Calculated properties

DFT-PBEsol run on amorphous SiO2 with 4.1 OH per nm², band of the bend of OH bonded to Si (mixed with the Si-O stretch of OH bonded to Si; motion of the slab's own bonds; the higher in wavenumber of 2 such; one mode per cell) at the reacting site after the step O-H* + HfCl4 → O-HfCl3* + HCl, 1.5 nm² cell (remark: such values missed their lab check in r2SCAN+rVV10; one small patch, and a learned potential made the glass; the product may have lower forms) finished: harmonic wavenumber = 967 cm-1